Computed values

Task: estimate the r²SCAN result for Be₄TeO₇ (space group F-43m).
Answer: √⟨u²⟩ per Cartesian component for Be at 298 K 0.067 angstrom, √⟨u²⟩ per Cartesian component for Te at 298 K 0.045 angstrom and √⟨u²⟩ per Cartesian component for O at 298 K 0.066 angstrom

Q: What does r²SCAN give for BaCu₂GeS₄ (space group P3₁21)?
A: The √⟨u²⟩ per Cartesian component for Ba at 298 K is 0.098 angstrom, the √⟨u²⟩ per Cartesian component for Cu at 298 K is 0.124 angstrom, the √⟨u²⟩ per Cartesian component for Ge at 298 K is 0.083 angstrom and the √⟨u²⟩ per Cartesian component for S at 298 K is 0.093 angstrom.

Q: What does r²SCAN give for pyrite-type NiSe2 (space group Pa-3)?
A: The √⟨u²⟩ per Cartesian component for Ni at 298 K is 0.084 angstrom and the √⟨u²⟩ per Cartesian component for Se at 298 K is 0.076 angstrom.

Task: estimate the r²SCAN result for calcium hexafluoroplatinate (space group R-3).
Answer: √⟨u²⟩ per Cartesian component for Ca at 298 K 0.132 angstrom, √⟨u²⟩ per Cartesian component for Pt at 298 K 0.116 angstrom and √⟨u²⟩ per Cartesian component for F at 298 K 0.162 angstrom